## Hf-doped rutile GeO2 (P42/mnm) with 6.25% of the Ge sites substituted (2.2×10²¹ cm⁻³), neutral dopants in a periodic supercell, undoped r2SCAN lattice parameters, without SOC
r²SCAN results
remark: not checked against measurements
doped-to-undoped conduction band velocity ratio at the filling level for one electron per dopant, corrected for supercell band folding: 0.98
retained spectral weight (unfolded conduction band, at the level for 1 electron/dopant): 90 %
Hf-projected weight of the conduction band at the EF expected for one electron per dopant: 1.4 %
wavefunction weight of the undoped conduction band on the replaced atom, at the nominal Fermi level for one electron per impurity atom: 3.3 %